vdW-DF3-opt2 run on ZrRb2ClI3Br2 (Cm, #8), +1% uniaxial strain along [001] finished: computed band-gap energy = 1.8 eV
PET-MAD-S 1.6 (machine-learned potential) run on AlAg3 (Cmmm, #65) (remark: without LO-TO splitting) finished: highest-frequency Γ mode without LO–TO splitting = 201 cm-1